Simulation summary

| compound | space group | method | electronic DOS in a window of about ±0.2 eV centered on the Fermi energy [states/eV per atom] | average v_F [10⁵ m/s] |
|---|---|---|---|---|
| NbZrCN | R3m | OFR2 | 0.336 | 6.550 |